First-principles data

Fe4MnNi2Pt(010) surface [Cm, No. 8], 6.8 Å thick film | r²SCAN | magnetization M 2.22 Bohr magnetons per atom
Pd2SnTi, thin film exposing the (100) face, ~8 Å thick ({110} of the parent tetragonal lattice), outermost Pd replaced by Ni | r²SCAN | magnetization M 0.29 Bohr magnetons per atom